First-principles data

crystal  symmetry  theory  remark  result
CPtTa<sub>2</sub>  R-3m  r2SCAN  -  single-crystal elastic constant C11 364 GPa; single-crystal elastic constant C12 212 GPa; single-crystal elastic constant C13 201 GPa; single-crystal elastic constant C33 471 GPa; single-crystal elastic constant C44 107 GPa; single-crystal elastic constant C14 49.5 GPa
Bi<sub>2</sub>CuO<sub>6</sub>Ru  P2<sub>1</sub>/c  r2SCAN  elastically unstable  single-crystal elastic constant C46 4.2 GPa